DFT results

A neutral missing H atom in C<sub>22</sub>H<sub>24</sub>N<sub>4</sub>NiO<sub>8</sub> [No. 2] (H-rich chemical potentials, position 2i, (x, y, z) = (0.39, 0.05, 0.91)) was studied in r²SCAN+rVV10, where its energy of formation equals 1.85 eV.